First-principles data

Formula, Symmetry, System, Functional, Magnetic moment [μB per atom]
Ni₉AlSn₂, "I4/mmm, tetragonal", I4/mmm order with 56% unlike pairs, GGA-PBEsol, 0.0
Mn6FeAlO2, Fm-3m, -, GGA-PBEsol, 1.9
Mn₃Cu₂Cd₃, "Immm, orthorhombic", -, r²SCAN, 1.5
Fe₃PtNi₄, "C2/m, monoclinic", -3% biaxial strain in the (010) plane, GGA-PBEsol, 1.4
CoZrF₆, "I4/m, tetragonal", -, r²SCAN, 0.4
Cs₂FeBrF₆, "I4/mmm, tetragonal", spins alternating (101) planes, GGA-PBEsol, 0.0
C₁₂H₁₄MnN₄O₁₄, "P1̄, triclinic", at 0.5 GPa, r²SCAN+rVV10, 0.1
MnSeTe, "P3m1, trigonal", -, TASK, 1.0
Ca4Co3Ir3Pb2, R-3m, +3% biaxial strain in the (0001) plane, TASK, 0.4
VPd₆In, "P4/mmm, tetragonal", at 10 GPa, rVV10, 0.0
paramelaconite (Cu₄O₃), -, +1.5% uniaxial strain along [100], HSE, 0.3
CsTmS₂, "R3̄m, rhombohedral", +2% biaxial strain in the (0001) plane, LDA (VWN), 0.5